Computed values

formula  symmetry  system  functional  remark  result
amorphous InGaZnO_x (In/Ga/Zn molar ratio 4/1/1)  -  O atom (bonded to 2 In and 2 Ga; 3.54 Å from the defect) at an O vacancy holding one H (charge -1; as H on metal; the missing O was bonded to 4 In; nearest metals In at 1.8 Å, In at 2.1 Å, In at 2.5 Å, In at 2.5 Å and Ga at 3.4 Å)  DFT-r2SCAN  not checked against measurements; a learned potential made the glass; it may ionize in a larger cell; metals trap two of the electrons, and in HSE06 such forms are almost never as stable as charge +1; without the cell's charged background, about 0.2 eV higher per unit of positive charge; with the core hole its sign may differ  initial-state chemical shift of the O 1s binding energy from its mean in the defect-free film 0.52 eV; defect-induced initial-state shift in the O 1s binding energy of the same atom -0.04 eV
otherwise clean InN(10-10)  -  reaction Al(CH3)3(g) + NH2* → NH(Al(CH3)2)* + CH4(g) (exchange with a surface group; the two bonds swap partners) at a surface In atom, a neighbouring N bears H, 1.61 nm² cell  r2SCAN+rVV10  not checked against measurements; the surface rearranged as it relaxed  adsorption energy of the reactant before it reacts (negative values mean binding) -2.81 eV; energy change on going from the separated reactants to the separated products -2.57 eV; E(adsorbed products) − E(separated reactants), before desorption -2.85 eV; product desorption energy 0.28 eV
diamond-cubic germanium  -  Ga–Li defect pair (Ga_Ge–Li_i), at the measured lattice, charge 0, atom: Ga with 4 Ge at 2.39 to 2.48 Å and 1 Li at 2.49 Å, part of the defect  DFT-r2SCAN  -  Ga Bader charge q (ground state) 0.22 e
amorphous In-Ga-Zn oxide (In:Ga:Zn = 5:1:6)  -  O atom (bonded to 2 In and 3 Zn; 2.76 Å from the defect) at an O vacancy holding one H (charge -1; as H on metal; the missing O was bonded to 1 In and 2 Zn; nearest metals Zn at 1.9 Å, Zn at 2.0 Å, In at 2.4 Å, In at 2.7 Å and Zn at 2.8 Å)  DFT-r2SCAN  such values missed their lab check; a learned potential made the glass; metals trap two of the electrons, and in HSE06 such forms are almost never as stable as charge +1  nuclear quadrupole coupling constant C_Q of ¹⁷O 2.82 MHz; asymmetry η_Q of the quadrupole coupling tensor 0.30
crystalline V(acac)3  -  molecular crystal, space group P21/c  r2SCAN-D4//rev-vdW-DF2  the same calculation in rev-vdW-DF2 missed its lab check on differences between like compounds  energy of sublimation in the static-lattice approximation 130.8 kJ/mol; Δ_subH at 298 K 125.5 kJ/mol; change in D4 dispersion energy on sublimation (static, gas minus crystal) 78.6 kJ/mol
antipolar o-Hf0.75Zr0.25O2 (Pbca) with 6.25% Ga cation substitution compensated by 1.56% vacancies on the O sublattice  -  no applied stress, one SQS realization with cell contents Hf23Zr7Ga2O63  r2SCAN+rVV10  -  volume per cation site 32.86 Å³
α-quartz GeO2  P3121  Ti on Ge's site, charge +1, spin 1/2, about C1 symmetry, nucleus: Ge with 4 O at 1.73 to 1.76 Å, 4.22 Å from the atom with the most spin  DFT-HSE06  a lower, rearranged state exists; the isotropic part lacks core polarization  smallest-magnitude principal value of the ⁷³Ge hyperfine tensor 1.55 MHz; ⁷³Ge principal hyperfine coupling constant of intermediate magnitude 1.65 MHz; principal component of A(⁷³Ge) with the largest absolute value 1.67 MHz
inward diffusion of N at the Si-terminated C49-TiSi2(021) surface  -  axes a < c < b, the most weakly bound atom of an adsorbed layer of 4.9 N atoms/nm² (4 per cell), with the others left on the surface, from its most stable site up to 2.37 Å deep to that 2.37 to 4.73 Å deep  RPBE + harmonic transition-state theory on rescaled rev-vdW-DF2 geometries and vibrations  not checked against measurements; the real surface would probably be partly covered by its own adatoms  decimal logarithm of the rate constant k in reciprocal seconds at 200 °C -14.3; decimal logarithm of the rate constant k in reciprocal seconds at 300 °C -9.5; decimal logarithm of the rate constant k in reciprocal seconds at 400 °C -6.2
a-SiO2 with 4.1 surface OH sites per nm²  -  band of the skeletal bend at CH bonded to two C and Hf (mixed with the skeletal bend at Hf bonded to five C, N and two O; bend of CH bonded to two C and Hf; 2 modes per cell) at the reacting site before the step O-H* + (O)2Hf(C5H5)(NMe2)* → (O)3Hf(C5H5)* + HNMe2 (earlier: HfCp(NMe2)3 binds at O-H and loses NMe2 as HNMe2, then the grafted group loses NMe2 as HNMe2 to another O-H), supercell cross-section 1.5 nm²  r2SCAN+rVV10  such values missed their lab check in r2SCAN+rVV10; one small patch, and a learned potential made the glass  mean harmonic wavenumber weighted by IR intensity 860 cm^-1
SnO2  P42/mnm  rutile-type structure, in tension along [100], other stresses relaxed  DFT-r2SCAN  -  tensile stress (true) at 15% extension 19.4 GPa; tensile stress (true) at 17.5% extension 21.9 GPa; tensile stress (true) at 20% extension 23.9 GPa; tensile stress (true) at 22.5% extension 25.4 GPa
TS3, NH3-assisted Si-Ge hydrolysis of SiH(OH)2-GeH3 (SiGe cluster), aq.  -  3 further explicit waters, etchant at 1 mol/L, associative path; at this point: H transfer  ωB97M-V/SMD//B3LYP-D4  -  IAO charge on the central Si atom 1.65 e; charge of the departing Ge atom in the intrinsic atomic orbital basis -0.09 e
(CH3)3CNH2 adsorbed at Ru(0001) with 3.1 nm⁻² of pre-adsorbed Me-amd  -  1.59 nm² cell, Me-amd: N,N'-dimethylacetamidinate  r2SCAN+rVV10//rev-vdW-DF2  the same calculation in rev-vdW-DF2 missed its lab check on clean surfaces  surface binding energy of the adsorbate, E_b (negative if bound) -0.43 eV
3C-silicon carbide  F-43m  P–vacancy defect pair (PSi–VC), 3C polytype, charge 0, spin 1/2, about Cs symmetry, nucleus: Si with 4 C at 1.88 to 1.89 Å, 3.05 Å from the atom with the most spin, mean of 2 alike  r2SCAN on HSE06 geometries  -  N↑ − N↓ in the atom's Voronoi cell 0.011 electrons
CH3CHCH adsorbed on Al-terminated D023-ZrAl3(110)  -  -  rev-vdW-DF2  this method missed its lab check  formation energy relative to CH4(g) and H2(g) 2.27 eV
Ni(CH2CHCH2)2 on Ni-terminated δ-Ni2Si(100), axes b < a < c  -  -  RPBE//rev-vdW-DF2  the same calculation in rev-vdW-DF2 missed its lab check on binding energies  ΔG_ads (harmonic approximation, 200 °C, 10 Pa) 0.00 eV; ΔG_ads (harmonic approximation, 300 °C, 10 Pa) 0.28 eV; ΔG_ads (harmonic approximation, 400 °C, 10 Pa) 0.57 eV
an O vacancy with added H near the interface of SiO2 on the polar faces of GaN  -  1.2 Å into the amorphous SiO2 from interface 1, the Ga face, (0001), of GaN against SiO2  DFT-r2SCAN  one site in one model; includes a wider rearrangement of the stack; the same calculation in HSE06 missed its lab check  E_t − E_v (+1/-1), GaN 2.27 eV